Within r²SCAN+SOC, Ta3Nb5AlGaGe2 in P1 is found to have a volume of 17.0 Å³/atom.

Within PBEsol, Sc2Se2Te in Immm is found to have a volume of 25.8 Å³/atom.

Within r²SCAN+rVV10, MgZn4Se3Te2 in R3m (-2% biaxial strain in the (0001) plane) is found to have a volume of 24.8 Å³/atom.

Within PBEsol, Y5InN6 in P2/m is found to have a volume of 14.0 Å³/atom.